Relaxed structures from a DFT study of interstitial N at the Lomer edge dislocation in Ge (Fd-3m)

They can include metastable forms and reference structures, such as a clean host or a free molecule. Learned potentials proposed many of the starting structures, and made any amorphous part.

The defect in the dipole's cell (Ge560N, charge -1), relaxed in r2SCAN:
561
Lattice="19.962 -20.1924 -2.0262 19.9653 20.1924 1.9898 0 0 16.0607" pbc="T T T"
N 30.61 -3.621 -0.127
Ge 20.044 -18.034 -0.017
Ge 22.148 -16.596 -0.019
Ge 18.184 -16.526 -0.015
Ge 20.491 -12.266 -0.019
Ge 24.48 -12.306 -0.012
Ge 16.587 -12.204 -0.016
Ge 12.659 -12.077 -0.015
Ge 26.544 -10.907 -0.005
Ge 10.643 -10.756 -0.013
Ge 14.663 -10.757 -0.016
Ge 18.56 -10.789 -0.017
Ge 22.5 -10.822 -0.02
Ge 8.645 -6.77 -0.01
Ge 12.643 -6.769 -0.013
Ge 16.522 -6.604 -0.015
Ge 20.4 -6.49 -0.02
Ge 24.442 -6.458 -0.024
Ge 28.468 -6.533 -0.018
Ge 32.75 -6.535 -0.02
Ge 10.643 -5.475 -0.01
Ge 6.78 -5.264 -0.009
Ge 14.508 -5.264 -0.013
Ge 18.36 -5.056 -0.018
Ge 22.345 -5.039 -0.023
Ge 26.429 -4.981 -0.027
Ge 34.787 -4.981 -0.035
Ge 9.398 -1.314 -0.01
Ge 11.891 -1.314 -0.011
Ge 5.633 -0.824 -0.004
Ge 15.655 -0.823 -0.015
Ge 1.603 -0.746 -0.003
Ge 19.686 -0.745 -0.018
Ge 23.721 -0.685 -0.021
Ge 37.497 -0.683 -0.037
Ge 27.738 -0.452 -0.024
Ge 33.48 -0.452 -0.032
Ge 30.609 -3.022 1.661
Ge 28.192 -1.885 1.944
Ge 33.025 -1.884 1.937
Ge 19.675 -19.445 1.988
Ge 22.325 -15.168 1.994
Ge 18.364 -15.113 1.991
Ge 24.412 -13.761 1.998
Ge 20.399 -13.688 1.99
Ge 16.518 -13.573 1.993
Ge 10.644 -9.42 1.995
Ge 14.665 -9.417 1.991
Ge 18.562 -9.394 1.991
Ge 22.504 -9.369 1.987
Ge 26.544 -9.407 2.007
Ge 30.609 -9.394 1.995
Ge 8.629 -8.1 1.997
Ge 12.658 -8.099 1.994
Ge 16.59 -7.974 1.992
Ge 20.493 -7.918 1.989
Ge 24.508 -7.927 1.987
Ge 28.552 -7.928 2.024
Ge 10.644 -4.174 1.997
Ge 6.868 -3.903 1.999
Ge 14.422 -3.902 1.995
Ge 18.177 -3.638 1.989
Ge 22.163 -3.599 1.983
Ge 26.287 -3.492 1.969
Ge 34.931 -3.492 1.962
Ge 8.871 -2.6 1.998
Ge 12.417 -2.602 1.997
Ge 5.187 -2.22 2.003
Ge 16.101 -2.219 1.992
Ge 20.055 -2.154 1.988
Ge 24.08 -2.111 1.979
Ge 37.136 -2.11 1.963
Ge 8.272 1.963 2.004
Ge 13.018 1.963 1.997
Ge 4.101 2.107 2.007
Ge 17.189 2.108 1.993
Ge 21.21 2.157 1.989
Ge 25.134 2.256 1.993
Ge 36.083 2.258 1.982
Ge 28.841 2.627 1.98
Ge 32.377 2.626 1.979
Ge 10.644 3.227 2.003
Ge 6.298 3.486 2.005
Ge 14.99 3.486 1.999
Ge 19.104 3.597 1.993
Ge 23.068 3.666 1.99
Ge 26.832 3.922 1.98
Ge 34.384 3.922 1.976
Ge 30.609 4.203 1.98
Ge 8.614 7.791 2.01
Ge 12.678 7.791 2.007
Ge 16.773 7.886 2.006
Ge 20.763 7.927 1.988
Ge 24.666 7.988 1.982
Ge 28.595 8.114 1.979
Ge 10.645 9.285 2.008
Ge 14.708 9.286 2.016
Ge 18.752 9.369 1.992
Ge 22.693 9.405 1.984
Ge 26.59 9.434 1.981
Ge 24.732 13.588 1.982
Ge 16.813 13.735 1.991
Ge 20.854 13.703 1.988
Ge 22.893 15.136 1.986
Ge 18.908 15.154 1.988
Ge 30.608 -4.741 3.752
Ge 20.039 -18.038 3.999
Ge 22.144 -16.6 4
Ge 18.177 -16.533 3.993
Ge 20.494 -12.263 3.998
Ge 24.489 -12.293 4.007
Ge 16.588 -12.202 4
Ge 12.66 -12.073 4.001
Ge 26.555 -10.883 4.016
Ge 10.643 -10.754 4.003
Ge 14.665 -10.755 4
Ge 18.562 -10.787 3.999
Ge 22.504 -10.818 3.998
Ge 8.645 -6.77 4.005
Ge 12.644 -6.769 4.001
Ge 16.523 -6.604 3.999
Ge 20.402 -6.488 3.994
Ge 24.441 -6.448 3.988
Ge 28.574 -6.313 3.953
Ge 32.643 -6.314 3.951
Ge 10.643 -5.475 4.004
Ge 6.779 -5.263 4.006
Ge 14.509 -5.264 4.002
Ge 18.361 -5.055 3.997
Ge 22.345 -5.032 3.993
Ge 26.417 -4.954 3.98
Ge 34.799 -4.955 3.972
Ge 9.398 -1.313 4.006
Ge 11.891 -1.314 4.005
Ge 5.631 -0.825 4.012
Ge 15.657 -0.823 4.001
Ge 1.597 -0.747 4.012
Ge 19.693 -0.747 3.997
Ge 23.735 -0.694 3.991
Ge 37.484 -0.693 3.975
Ge 27.808 -0.526 3.984
Ge 33.411 -0.525 3.977
Ge 7.861 0.55 4.012
Ge 13.427 0.55 4.005
Ge 3.754 0.69 4.014
Ge 17.534 0.691 4
Ge 21.576 0.748 3.994
Ge 25.588 0.848 3.99
Ge 35.63 0.849 3.978
Ge 29.361 1.328 3.983
Ge 31.858 1.328 3.983
Ge 10.645 4.756 4.015
Ge 6.43 4.943 4.017
Ge 14.861 4.943 4.01
Ge 18.929 5.024 4.006
Ge 22.888 5.079 3.996
Ge 26.747 5.279 3.989
Ge 34.471 5.28 3.985
Ge 30.61 5.497 3.989
Ge 8.59 6.284 4.02
Ge 12.699 6.284 4.017
Ge 16.84 6.431 4.015
Ge 20.853 6.505 3.998
Ge 24.734 6.619 3.99
Ge 28.609 6.788 3.988
Ge 32.609 6.789 3.984
Ge 14.712 10.784 4.029
Ge 18.75 10.823 3.999
Ge 22.691 10.8 3.992
Ge 26.589 10.774 3.988
Ge 24.664 12.218 3.989
Ge 12.703 12.263 4.048
Ge 16.745 12.265 4.002
Ge 20.76 12.275 3.995
Ge 19.091 16.594 3.994
Ge 23.077 16.554 3.994
Ge 21.198 18.038 3.993
Ge 30.609 -3.244 5.891
Ge 19.67 -19.45 6.004
Ge 22.328 -15.164 6.009
Ge 18.361 -15.119 6.002
Ge 20.398 -13.69 6.004
Ge 24.418 -13.75 6.013
Ge 16.519 -13.574 6.006
Ge 10.644 -9.419 6.01
Ge 14.666 -9.416 6.007
Ge 18.565 -9.392 6.006
Ge 22.511 -9.361 6.001
Ge 26.582 -9.339 5.999
Ge 30.608 -9.337 6
Ge 8.629 -8.099 6.013
Ge 12.658 -8.098 6.009
Ge 16.592 -7.973 6.007
Ge 20.496 -7.915 6.004
Ge 24.513 -7.912 6.001
Ge 28.596 -7.809 5.999
Ge 10.644 -4.175 6.012
Ge 6.867 -3.903 6.014
Ge 14.423 -3.903 6.01
Ge 18.179 -3.639 6.005
Ge 22.167 -3.598 6.001
Ge 26.288 -3.493 5.994
Ge 34.931 -3.494 5.986
Ge 8.871 -2.601 6.013
Ge 12.417 -2.603 6.012
Ge 5.186 -2.222 6.019
Ge 16.102 -2.221 6.008
Ge 20.057 -2.155 6.005
Ge 24.085 -2.111 6.001
Ge 37.132 -2.11 5.985
Ge 28.245 -1.951 5.979
Ge 32.971 -1.952 5.971
Ge 8.271 1.963 6.021
Ge 13.018 1.963 6.015
Ge 4.099 2.106 6.024
Ge 17.191 2.107 6.009
Ge 21.214 2.154 6.006
Ge 25.141 2.24 5.995
Ge 36.076 2.242 5.983
Ge 28.839 2.614 5.994
Ge 32.38 2.613 5.993
Ge 10.644 3.225 6.022
Ge 6.298 3.485 6.024
Ge 14.991 3.485 6.017
Ge 19.108 3.593 6.013
Ge 23.075 3.66 5.997
Ge 26.832 3.913 5.993
Ge 34.384 3.915 5.989
Ge 30.609 4.189 5.991
Ge 8.617 7.803 6.029
Ge 12.675 7.804 6.026
Ge 16.765 7.898 6.025
Ge 20.759 7.931 6.004
Ge 24.664 7.99 5.998
Ge 28.593 8.119 5.994
Ge 10.645 9.305 6.035
Ge 14.698 9.308 6.037
Ge 18.748 9.374 6.01
Ge 22.691 9.406 6
Ge 26.587 9.436 5.996
Ge 24.731 13.589 5.997
Ge 16.814 13.743 6.004
Ge 20.851 13.705 6.002
Ge 22.892 15.137 6.001
Ge 18.908 15.161 6.002
Ge 20.038 -18.041 8.01
Ge 22.141 -16.603 8.009
Ge 18.175 -16.536 8.005
Ge 20.497 -12.261 8.01
Ge 24.506 -12.267 8.013
Ge 16.59 -12.203 8.013
Ge 12.66 -12.075 8.013
Ge 10.643 -10.756 8.017
Ge 14.665 -10.756 8.014
Ge 18.564 -10.786 8.013
Ge 22.507 -10.813 8.01
Ge 26.579 -10.836 8.017
Ge 8.644 -6.77 8.021
Ge 12.643 -6.769 8.017
Ge 16.524 -6.604 8.015
Ge 20.403 -6.487 8.011
Ge 24.444 -6.443 8.009
Ge 28.588 -6.284 8.012
Ge 32.629 -6.285 8.01
Ge 10.643 -5.475 8.02
Ge 6.779 -5.264 8.022
Ge 14.509 -5.264 8.017
Ge 18.362 -5.055 8.013
Ge 22.346 -5.031 8.011
Ge 26.417 -4.947 8.014
Ge 34.798 -4.947 8.007
Ge 30.608 -4.704 8.026
Ge 9.398 -1.315 8.021
Ge 11.891 -1.315 8.02
Ge 5.63 -0.826 8.027
Ge 15.657 -0.825 8.016
Ge 1.595 -0.748 8.028
Ge 19.694 -0.747 8.013
Ge 23.741 -0.692 8.01
Ge 37.478 -0.69 7.994
Ge 27.822 -0.544 8
Ge 33.396 -0.544 7.992
Ge 7.86 0.547 8.026
Ge 13.428 0.547 8.019
Ge 3.753 0.687 8.029
Ge 17.535 0.689 8.015
Ge 21.582 0.742 8.01
Ge 25.604 0.841 7.988
Ge 35.613 0.841 7.977
Ge 29.363 1.319 7.998
Ge 31.855 1.319 7.997
Ge 10.645 4.763 8.03
Ge 6.432 4.948 8.032
Ge 14.859 4.948 8.025
Ge 18.926 5.028 8.021
Ge 22.891 5.074 8.004
Ge 26.746 5.277 8
Ge 34.471 5.278 7.995
Ge 30.61 5.496 7.993
Ge 8.591 6.294 8.036
Ge 12.698 6.294 8.033
Ge 16.834 6.441 8.031
Ge 20.854 6.503 8.011
Ge 24.733 6.618 8.004
Ge 28.608 6.786 7.999
Ge 32.609 6.788 7.995
Ge 18.743 10.831 8.015
Ge 22.688 10.802 8.007
Ge 26.587 10.775 8.004
Ge 14.673 10.853 8.019
Ge 24.662 12.219 8.005
Ge 16.74 12.28 8.017
Ge 20.757 12.278 8.01
Ge 12.657 12.383 8.022
Ge 19.088 16.596 8.012
Ge 23.076 16.553 8.009
Ge 21.196 18.037 8.009
Ge 19.676 -19.446 10.02
Ge 22.325 -15.166 10.011
Ge 18.361 -15.118 10.012
Ge 24.414 -13.756 10.005
Ge 20.397 -13.691 10.014
Ge 16.518 -13.574 10.02
Ge 10.644 -9.421 10.025
Ge 14.665 -9.418 10.022
Ge 18.565 -9.392 10.021
Ge 22.51 -9.361 10.018
Ge 26.588 -9.328 10.032
Ge 30.608 -9.336 10.032
Ge 8.629 -8.1 10.028
Ge 12.658 -8.099 10.024
Ge 16.591 -7.975 10.022
Ge 20.496 -7.915 10.02
Ge 24.512 -7.91 10.02
Ge 28.61 -7.792 10.049
Ge 10.644 -4.175 10.028
Ge 6.867 -3.903 10.03
Ge 14.423 -3.903 10.025
Ge 18.178 -3.638 10.02
Ge 22.165 -3.596 10.018
Ge 26.297 -3.474 10.02
Ge 34.922 -3.472 10.012
Ge 8.871 -2.602 10.028
Ge 12.417 -2.603 10.027
Ge 5.187 -2.222 10.034
Ge 16.102 -2.221 10.023
Ge 20.056 -2.156 10.02
Ge 24.085 -2.115 10.019
Ge 37.131 -2.115 10.003
Ge 28.276 -1.96 9.991
Ge 32.939 -1.959 9.985
Ge 8.271 1.962 10.034
Ge 13.019 1.961 10.027
Ge 4.098 2.105 10.036
Ge 17.192 2.106 10.021
Ge 21.216 2.15 10.017
Ge 25.142 2.241 9.992
Ge 36.074 2.241 9.982
Ge 28.841 2.619 10.001
Ge 32.376 2.618 10
Ge 10.644 3.224 10.032
Ge 6.297 3.483 10.034
Ge 14.991 3.483 10.028
Ge 19.112 3.588 10.021
Ge 23.076 3.657 10.008
Ge 26.833 3.914 10.005
Ge 34.384 3.915 10.001
Ge 30.608 4.196 9.998
Ge 8.622 7.825 10.038
Ge 12.669 7.825 10.035
Ge 16.747 7.925 10.029
Ge 20.757 7.931 10.017
Ge 24.663 7.99 10.011
Ge 28.594 8.116 10.006
Ge 10.645 9.339 10.041
Ge 14.673 9.357 10.037
Ge 18.745 9.379 10.023
Ge 22.689 9.407 10.014
Ge 26.588 9.435 10.01
Ge 24.73 13.589 10.013
Ge 16.81 13.75 10.026
Ge 20.85 13.706 10.019
Ge 22.891 15.137 10.017
Ge 18.907 15.162 10.021
Ge 30.61 -3.311 10.225
Ge 33.444 -0.501 11.949
Ge 20.044 -18.035 12.024
Ge 22.147 -16.596 12.022
Ge 18.182 -16.528 12.02
Ge 20.491 -12.266 12.024
Ge 24.484 -12.299 12.01
Ge 16.587 -12.204 12.028
Ge 12.659 -12.078 12.029
Ge 26.548 -10.895 12
Ge 10.644 -10.757 12.032
Ge 14.663 -10.757 12.029
Ge 18.56 -10.788 12.028
Ge 22.5 -10.821 12.022
Ge 8.645 -6.771 12.036
Ge 12.643 -6.77 12.032
Ge 16.523 -6.604 12.031
Ge 20.402 -6.487 12.027
Ge 24.443 -6.445 12.03
Ge 10.643 -5.475 12.035
Ge 6.78 -5.264 12.037
Ge 14.508 -5.264 12.032
Ge 18.36 -5.055 12.028
Ge 22.345 -5.032 12.028
Ge 26.419 -4.948 12.034
Ge 34.797 -4.947 12.026
Ge 9.398 -1.315 12.036
Ge 11.891 -1.315 12.035
Ge 5.631 -0.826 12.042
Ge 15.656 -0.825 12.031
Ge 1.598 -0.748 12.043
Ge 19.691 -0.747 12.028
Ge 23.732 -0.694 12.025
Ge 37.487 -0.692 12.007
Ge 27.774 -0.501 11.954
Ge 7.861 0.548 12.041
Ge 13.427 0.548 12.034
Ge 3.755 0.689 12.043
Ge 17.533 0.69 12.029
Ge 21.577 0.744 12.027
Ge 25.575 0.86 12.002
Ge 35.644 0.861 11.991
Ge 29.359 1.326 12.006
Ge 31.859 1.326 12.005
Ge 10.645 4.761 12.036
Ge 6.431 4.947 12.038
Ge 14.859 4.947 12.031
Ge 18.928 5.026 12.022
Ge 22.893 5.073 12.016
Ge 26.747 5.277 12.012
Ge 34.471 5.277 12.008
Ge 30.61 5.494 12.006
Ge 8.591 6.292 12.036
Ge 12.698 6.292 12.034
Ge 16.838 6.436 12.022
Ge 20.856 6.502 12.022
Ge 24.734 6.618 12.017
Ge 28.609 6.786 12.013
Ge 32.609 6.787 12.009
Ge 18.743 10.83 12.032
Ge 22.688 10.801 12.022
Ge 26.588 10.773 12.018
Ge 24.662 12.218 12.02
Ge 16.74 12.282 12.036
Ge 20.756 12.278 12.026
Ge 19.089 16.597 12.029
Ge 23.076 16.554 12.025
Ge 21.197 18.037 12.025
Ge 28.547 -6.353 12.144
Ge 32.669 -6.352 12.141
Ge 14.666 10.864 12.052
Ge 12.644 12.401 12.073
Ge 30.608 -4.977 12.817
Ge 19.685 -19.441 14.034
Ge 22.328 -15.165 14.032
Ge 18.361 -15.118 14.033
Ge 24.417 -13.754 14.029
Ge 20.397 -13.691 14.032
Ge 16.518 -13.573 14.036
Ge 26.506 -9.456 14.025
Ge 10.644 -9.422 14.04
Ge 14.663 -9.419 14.037
Ge 18.559 -9.395 14.036
Ge 22.498 -9.37 14.031
Ge 30.609 -9.397 14.035
Ge 8.63 -8.1 14.043
Ge 12.657 -8.099 14.04
Ge 16.588 -7.975 14.038
Ge 28.491 -7.995 14.036
Ge 20.488 -7.919 14.034
Ge 24.502 -7.933 14.029
Ge 10.644 -4.175 14.043
Ge 6.867 -3.903 14.044
Ge 14.423 -3.903 14.04
Ge 18.178 -3.638 14.035
Ge 22.165 -3.596 14.034
Ge 26.293 -3.481 14.039
Ge 34.923 -3.481 14.031
Ge 8.871 -2.601 14.043
Ge 12.417 -2.603 14.043
Ge 5.187 -2.221 14.049
Ge 16.102 -2.22 14.038
Ge 20.056 -2.154 14.036
Ge 24.085 -2.109 14.039
Ge 37.133 -2.106 14.022
Ge 28.142 -1.802 14.017
Ge 33.074 -1.803 14.01
Ge 8.272 1.964 14.047
Ge 13.018 1.964 14.04
Ge 4.101 2.107 14.05
Ge 17.189 2.108 14.035
Ge 21.21 2.157 14.03
Ge 25.137 2.252 14.014
Ge 36.081 2.254 14.003
Ge 28.842 2.621 14.014
Ge 32.376 2.619 14.013
Ge 10.644 3.227 14.045
Ge 6.298 3.486 14.046
Ge 14.99 3.486 14.04
Ge 19.105 3.597 14.034
Ge 23.071 3.664 14.025
Ge 26.834 3.919 14.021
Ge 34.383 3.919 14.017
Ge 30.609 4.198 14.014
Ge 8.616 7.801 14.044
Ge 12.675 7.801 14.042
Ge 16.77 7.892 14.027
Ge 20.763 7.927 14.031
Ge 24.665 7.988 14.025
Ge 28.595 8.114 14.022
Ge 10.645 9.303 14.046
Ge 14.705 9.298 14.021
Ge 18.751 9.371 14.035
Ge 22.692 9.405 14.028
Ge 26.589 9.434 14.026
Ge 24.731 13.588 14.028
Ge 16.811 13.747 14.047
Ge 20.851 13.705 14.035
Ge 22.892 15.136 14.032
Ge 18.908 15.161 14.038
Ge 30.607 -2.767 14.236
Ge 30.609 -5.439 15.429
Ge 13.426 0.551 16.049
Ge 17.53 0.693 16.044
Ge 21.567 0.751 16.04
Ge 25.548 0.886 16.038
Ge 35.67 0.887 16.026
Ge 29.358 1.341 16.03
Ge 31.86 1.341 16.029
Ge 14.861 4.943 16.049
Ge 18.926 5.028 16.043
Ge 22.893 5.073 16.037
Ge 26.746 5.278 16.03
Ge 34.472 5.278 16.026
Ge 30.61 5.492 16.027
Ge 16.835 6.437 16.046
Ge 20.856 6.501 16.04
Ge 24.733 6.619 16.034
Ge 28.61 6.786 16.03
Ge 32.608 6.787 16.027
Ge 14.749 10.737 16.046
Ge 18.756 10.822 16.045
Ge 22.694 10.799 16.037
Ge 26.59 10.772 16.034
Ge 24.666 12.217 16.035
Ge 16.752 12.26 16.046
Ge 20.764 12.274 16.04
Ge 19.089 16.597 16.045
Ge 23.076 16.554 16.04
Ge 21.197 18.038 16.041
Ge 7.862 0.55 16.056
Ge 3.758 0.691 16.059
Ge 10.645 4.759 16.054
Ge 6.43 4.943 16.056
Ge 8.589 6.286 16.055
Ge 12.7 6.286 16.052
Ge 12.763 12.197 16.06
